Computed values

Within r2SCAN+rVV10, the reaction [C2H5S]* + HfCp(NMe2)3 → NMe2* + [C2H5S]Hf(C5H5)(NMe2)2 (HfCp(NMe2)3 = (cyclopentadienyl)tris(dimethylamido)hafnium) at a full inhibitor layer of diethyl sulfide (bound by Et2S → C2H5S* + C2H5*; 2.5 per nm²) on bare Ru(0001) (1.57 nm² cell) is found to have a Bader charge of the reacting Ru atom at the transition state of 0.23 e, a Bader charge of the reacting S atom at the transition state of -0.48 e, a Bader charge of the reacting Hf atom at the transition state of 2.28 e and a Bader charge of the reacting N atom at the transition state of -1.11 e. Within r2SCAN+rVV10, the reaction RuO3(OH)* + H2 → RuHO2(OH)2* on AlN(0001), with NH2 on three in four of the top Al atoms and NH3 on the rest, carrying the product of N-H* + RuO4 → N-RuO3(OH)* (1.00 nm² supercell) (remark: the polar slab has an unscreened field; the reference surface relaxed to a lower form; the surface rearranged as it relaxed) is found to have a Bader charge of the reacting Ru atom at the transition state of 2.27 e and a Bader charge of the reacting O atom at the transition state of -0.91 e. Within r2SCAN+rVV10, the reaction Ru(C6H6)(chd·H)* + H2 → Ru(chd·H)(H2)* + C6H6 (with the co-reactant's H-H bond parted) on amorphous Si3N4 with 4.3 NH2 and 4.3 NH per nm², carrying the product of N-H* + Ru(C6H6)(chd) → N-Ru(C6H6)(chd·H)* (1.16 nm² supercell) (remark: one patch of a glass that a learned potential made; the precursor's own reaction is doubtful; the slab has a lower form) is found to have a Bader charge of the reacting Ru atom at the transition state of 0.84 e.